An F atom (bonded to W, and to Ru of the surface; F-W 2.14 Å, F-surface Ru 2.22 Å) of intact adsorbed WF6 on clean Ru(0001) (θ = 0.99 nm⁻²) was studied in RPBE ΔSCF on r²SCAN+rVV10 geometries (remark: its lab check passed, but had no case like this), where its F 1s BE (vs. E$_F$, one-point calibration to experiment) equals 683.07 eV.
An F atom (bonded to C; F-C 1.30 Å) of intact adsorbed hexafluorobutadiene on bare TiSi$_2$ (001) substrate (C54 phase) (θ = 0.64 nm⁻²) was studied in RPBE ΔSCF on r²SCAN+rVV10 geometries (remark: its lab check passed, but had no case like this; the thin slab distorts; the surface is metastable, as it has a lower form; at best metastable, as a reacted form is lower; a charge-transfer final state, so the main line may lie higher), where its F 1s BE (vs. E$_F$, one-point calibration to experiment) equals 688.94 eV.
A surface F atom (bonded to Si, and to Al of the adsorbate; level with the adsorbate-free surface's top heavy atom) beside reacted AlCl3 (split into AlCl2F (with F from the slab, on F) and Cl (on Si)) on Si(100)-(2×1) with two F atoms per dimer, one at each end (θ = 0.85 nm⁻²) was studied in PBEsol ΔSCF on r²SCAN+rVV10 geometries (remark: its lab check passed, but had no case like this; other products may be lower), where its binding energy E$_b$ of the fluorine 1s level with respect to the vacuum level of the surface without adsorbates (calibrated to one measured line) equals 693.03 eV.
An F atom (in HF, which has no bond to the surface; bonded to H; donating an H bond to F) of reacted XeF2 (split into Xe (with no bond to the surface), HF (with H from the slab, with no bond to the surface) and F (on Si)) on 4H-SiC(0001) surface with each topmost Si atom capped by one H atom (θ = 1.02 nm⁻²) was studied in HSE06 ΔSCF on r²SCAN+rVV10 geometries (remark: its lab check passed, but had no case like this; other products may be lower), where its binding energy E$_b$ of the fluorine 1s level with respect to the vacuum level of the surface without adsorbates (calibrated to one measured line) equals 691.42 eV.
Within RPBE ΔSCF on r²SCAN+rVV10 geometries, an F atom (bonded to 3 Mo of the surface; one of 2 alike) of reacted MoF6 (split into F4Mo (on Mo) and 2 × F (on Mo)) on clean Mo(110) (θ = 0.89 nm⁻²) (remark: its lab check passed, but had no case like this; other products may be lower) is found to have a F 1s BE (vs. E$_F$, one-point calibration to experiment) of 684.60 eV.
An F atom (in F5Mo; bonded to Mo; one of 4 alike) of reacted MoF6 (split into F5MoO (with O from the slab, with no bond to the surface) and F (on Al)) on a-Al$_2$O$_3$ functionalized with OH at 7.2 groups/nm² (θ = 0.90 nm⁻²) was studied in r²SCAN ΔSCF on r²SCAN+rVV10 geometries (remark: its lab check passed, but had no case like this; one small patch, and a learned potential made the glass; the surface is metastable, as it has a lower form; includes a rearrangement of the slab; other products may be lower), where its binding energy E$_b$ of the fluorine 1s level with respect to the vacuum level of the surface without adsorbates (calibrated to one measured line) equals 690.53 eV.
An F atom (in CF; bonded to C) of reacted CF2 (split into CF (on Ru) and F (on Al)) on clean (110) surface of RuAl (θ = 1.00 nm⁻²) was studied in PBEsol ΔSCF on r²SCAN+rVV10 geometries (remark: its lab check passed, but had no case like this; other products may be lower), where its F 1s BE (vs. E$_F$, one-point calibration to experiment) equals 685.95 eV.
An F atom (bonded to Si, and to Al of the surface; one of 2 alike) of intact adsorbed SiF4 on clean (10$\bar{1}$0) surface of AlN (θ = 1.08 nm⁻²) was studied in HSE06 ΔSCF on r²SCAN+rVV10 geometries (remark: its lab check passed, but had no case like this; at best metastable, as a reacted form is lower; less sure, as electrons probably drifted into a level that the hole pulls down), where its binding energy E$_b$ of the fluorine 1s level with respect to the vacuum level of the surface without adsorbates (calibrated to one measured line) equals 694.52 eV.
An F atom (in F4H3MoN2; bonded to Mo; accepting an H bond from N) of the adsorbed product of the step N-MoF5* + N2H4 → N-MoF4(NHNH2)* + HF (earlier: MoF6 binds at N-H and loses F as HF) on β-Si$_3$N$_4$(0001) slab terminated by 6.0 NH$_2$ and 6.0 NH per square nanometer of surface (θ = 0.67 nm⁻²) was studied in r²SCAN ΔSCF on r²SCAN+rVV10 geometries (remark: its lab check passed, but had no case like this; the product may have lower forms), where its binding energy E$_b$ of the fluorine 1s level with respect to the vacuum level of the surface without adsorbates (calibrated to one measured line) equals 687.12 eV.
An F atom (bonded to Ti of the surface; one of 4 alike) of reacted SF6 (split into F2S (with no bond to the surface) and 4 × F (on Ti)) on clean (100) surface of TiN (θ = 0.86 nm⁻²) was studied in PBEsol ΔSCF on r²SCAN+rVV10 geometries (remark: its lab check passed, but had no case like this; other products may be lower), where its F 1s BE (vs. E$_F$, one-point calibration to experiment) equals 683.72 eV.
An F atom (in F2Si; bonded to Si; one of 2 alike) of reacted SiF2 (inserted into a surface Si-O bond) on amorphous SiO2 with 4.1 OH per nm² (coverage 0.69 per nm²) was studied in PBEsol ΔSCF on r²SCAN+rVV10 geometries (remark: its lab check passed, but had no case like this; one small patch, and a learned potential made the glass; the surface is metastable, as it has a lower form; other products may be lower), where its binding energy E$_b$ of the fluorine 1s level with respect to the vacuum level of the surface without adsorbates (calibrated to one measured line) equals 692.27 eV.
An F atom (bonded to W; F-W 1.85 Å) of intact adsorbed WF6 on clean (110) surface of NiAl (θ = 1.08 nm⁻²) was studied in PBEsol ΔSCF on r²SCAN+rVV10 geometries (remark: its lab check passed, but had no case like this; partly dissociated, with a bond stretched by over 18%; may be in another magnetic state; at best metastable, as a reacted form is lower), where its F 1s BE (vs. E$_F$, one-point calibration to experiment) equals 684.58 eV.
A surface F atom (bonded to 2 Hf; 0.6 Å below the surface's top heavy atom; one of 4 alike) of fluorinated (001) surface of monoclinic HfO$_2$ with a bridging F coverage of 7.6 nm⁻² was studied in r²SCAN ΔSCF on r²SCAN+rVV10 geometries (remark: its lab check passed, but had no case like this; one of several forms of this termination; the surface is metastable, as it has a lower form), where its F 1s core ionization energy (vacuum-level reference, calibrated using one measured peak) equals 691.46 eV.
An F atom (bonded to Xe, and to In of the surface) of intact adsorbed XeF2 on clean a-InGaZnO$_4$ slab (θ = 0.86 nm⁻²) was studied in PBEsol ΔSCF on r²SCAN+rVV10 geometries (remark: its lab check passed, but had no case like this; one small patch, and a learned potential made the glass; at best metastable, as a reacted form is lower; less sure, as electrons probably drifted into a level that the hole pulls down), where its binding energy E$_b$ of the fluorine 1s level with respect to the vacuum level of the surface without adsorbates (calibrated to one measured line) equals 690.86 eV.
Within RPBE ΔSCF on r²SCAN+rVV10 geometries, an F atom (in FS; bonded to S) of reacted SF6 (split into FS (on W) and 5 × F (on W)) on clean W(110) (θ = 0.88 nm⁻²) (remark: its lab check passed, but had no case like this; other products may be lower) is found to have a F 1s BE (vs. E$_F$, one-point calibration to experiment) of 682.91 eV.
An F atom (in C5HF6O2; bonded to C; one of 6 alike) of reacted hexafluoroacetylacetone (enol) (split into C5HF6O2 (on Zr) and H (on O)) on bare monoclinic ZrO2(-111) (coverage 0.75 per nm²) was studied in PBEsol ΔSCF on r²SCAN+rVV10 geometries (remark: its lab check passed, but had no case like this; other products may be lower), where its binding energy E$_b$ of the fluorine 1s level with respect to the vacuum level of the surface without adsorbates (calibrated to one measured line) equals 693.17 eV.